First-principles data

crystal  space group  case  measured  functional  remark  result
Fe<sub>2</sub>Zr<sub>2</sub>Ta<sub>3</sub>  C2/m, no. 12  -2.4% biaxial strain in the (001) plane  -  SCAN+rVV10  -  density of states within about 0.2 eV of the Fermi level 0.741 states/eV per atom
PtCo<sub>2</sub>V  P4/mmm, no. 123  -  -  DFT (PBEsol)  -  net moment 0.18 μB/atom
V3Mn4Ga  R-3m  -  -  MACE-MPA-0 (machine-learned potential)  -  elastic constant C44 121.8 GPa; Poisson's ratio (Hill average) 0.284; longitudinal speed of sound in a polycrystal 7.031 km/s; transverse speed of sound in a polycrystal 3.864 km/s; elastic Debye temperature 557.5 K
MnPtNiGa  F-43m  -  -  DFT (PBEsol)  -  lattice constant a 5.951 Å; density 11.93 g/cm³; mean distance to the nearest neighbour 2.577 Å; shortest distance from Ni to its first shell of neighbours 2.577 Å; longest distance from Ni to its first shell of neighbours 2.577 Å
CdPb<sub>3</sub>S<sub>4</sub>  Amm2, no. 38  -  -  hybrid DFT (HSE06)  -  calculated band gap 1.17 eV
C<sub>2</sub>H<sub>4</sub>Sb<sub>4</sub>  P2<sub>1</sub>/c, no. 14  -  -  rVV10  without LO-TO splitting  top optical phonon 1835 cm-1
Ni<sub>3</sub>Co<sub>4</sub>Pt  Pmm2, no. 25  -  -  SevenNet-0 (machine-learned potential)  -  volume 11.6 Å³/atom
Ru<sub>2</sub>Ge  P-62m, no. 189  -  -  hybrid DFT (HSE06)  -  density of states within about 0.2 eV of the Fermi level 0.289 states/eV per atom; shear modulus (Hill average) 106.6 GPa; Young's modulus (Hill average) 281.1 GPa; elastic constant C11 387.5 GPa; elastic constant C12 244.1 GPa; elastic constant C13 171.3 GPa
copper(III) fluoride  C2/m, no. 12  -  -  r2SCAN+D3(BJ)  -  volume 11.9 Å³/atom
PtIrGdCa  Amm2, no. 38  -  -  DFT (r2SCAN)  -  largest spin moment on one atom 6.818 μB
FePd3  P4/mmm  -  FePd3 (Pm-3m): band gap 0 eV (a metal, no gap)  HISS  -  calculated band gap 0.00 eV
Ta4Te7S  Pm  +1.5% biaxial strain in the (001) plane  -  r2SCAN+D3(BJ)  -  lattice constant a 6.394 Å; lattice constant b 3.693 Å; lattice constant c 13.62 Å; density 8.627 g/cm³; mean distance to the nearest neighbour 2.707 Å; shortest distance from Ta to its first shell of neighbours 2.448 Å